DFT results

Formula; Space group; System; Theory; Remark; Result
GaSc4YN6; P2/m; uniaxial strain ε = +3% along [100]; r2SCAN meta-GGA; -; "hole mass (harmonic mean over directions) 0.402 m_e; energy relative to the unstrained cell 9.775 meV/atom; uniaxial stress, positive in tension 9.031 GPa"
Hg2Mn2MgTe5; Cm; -; r2SCAN meta-GGA; -; "hole mass (harmonic mean over directions) 0.182 m_e; largest spin moment on one atom 4.415 μB"
lithium niobate-type TiMgO3; -; +2.25% [1-100] uniaxial strain, lateral dimensions fixed; r2SCAN meta-GGA; -; "hole mass (harmonic mean over directions) 2.119 m_e; energy relative to the unstrained cell 5.133 meV/atom; uniaxial stress, positive in tension 7.011 GPa"
C2H10N2O5; P21212; -; DFT-LDA; -; hole mass (harmonic mean over directions) 4.204 m_e
Rb4Te3Se; Pm; +3% biaxial strain parallel to (001), zero out-of-plane strain; r2SCAN meta-GGA; -; "hole mass (harmonic mean over directions) 0.740 m_e; energy relative to the unstrained cell 6.184 meV/atom; mean in-plane stress, positive in tension 0.779 GPa"
C18H4F4N4S4; P-1; -; DFT-LDA; -; hole mass (harmonic mean over directions) 3.086 m_e
MgCs2ClI3; Immm; -; DFT (PBEsol); doubtful; hole mass (harmonic mean over directions) 3.733 m_e
rock-salt RbF; Fm-3m; +1% uniaxial strain along [001]; r2SCAN meta-GGA; doubtful; hole mass (harmonic mean over directions) 2.813 m_e
HfSiO4; I41/amd; uniaxial strain ε = -1.5% along [110]; r2SCAN meta-GGA; -; "hole mass (harmonic mean over directions) 2.225 m_e; energy relative to the unstrained cell 1.389 meV/atom; uniaxial stress, positive in tension -2.657 GPa"
CdKRbO2; I4mm; -3% biaxial strain parallel to (001); PBEsol+D3(BJ); -; "hole mass (harmonic mean over directions) 1.718 m_e; energy relative to the unstrained cell 6.103 meV/atom; mean in-plane stress, positive in tension -1.597 GPa"
Mn2CaRb2Te4; C2/m; -; r2SCAN meta-GGA; doubtful; hole mass (harmonic mean over directions) 0.761 m_e
SiO2; Cc; +3% [010]/[001] shear strain; WC; doubtful; hole mass (harmonic mean over directions) 2.946 m_e
B2PAs; R3m; +2.4% biaxial strain parallel to (10-10), zero out-of-plane strain; r²SCAN-L; -; "hole mass (harmonic mean over directions) 0.261 m_e; energy relative to the unstrained cell 16.97 meV/atom; mean in-plane stress, positive in tension 8.673 GPa"
ScAu2AsSe4; I-4; -; r2SCAN meta-GGA; -; hole mass (harmonic mean over directions) 0.652 m_e
β-Ge3N4; -; -; DFT (PBEsol); doubtful; hole mass (harmonic mean over directions) 5.128 m_e
BaHfAsPO8; Cm; +1.6% biaxial strain in the (100) plane; DFT (PBEsol); doubtful; hole mass (harmonic mean over directions) 3.751 m_e